Computed values

When Cl4 Cs2 F2 Mn1 (No. 139) is calculated with HSE06 hybrid DFT, the formation enthalpy is -1.96 eV atom⁻¹. We ran HSE06 hybrid DFT on ScGaAlN3 (I4mm) and found that its formation enthalpy is -1.11 eV atom⁻¹. When Al1 Ga1 Zr1 (No. 129) is calculated with vdW-DF-cx, the formation enthalpy is -0.54 eV atom⁻¹. When Ru3 V1 (No. 25) is calculated with MACE-MPA-0 (machine-learned potential), the formation enthalpy is -0.10 eV atom⁻¹. We ran r2SCAN+rVV10 on ZnGeTe2 (P3m1) and found that its formation enthalpy is -0.24 eV atom⁻¹. When β-AgAlO2 is calculated with optB88-vdW (remark: doubtful: it includes the strain energy of another functional's geometry), the formation enthalpy is -2.17 eV atom⁻¹. We ran optB88-vdW on InAsSSe3 (P1) and found that its formation enthalpy is -0.20 eV atom⁻¹. We ran AM05 on K1 Sb1 Sr1 (No. 129) and found that its formation enthalpy is -0.80 eV atom⁻¹.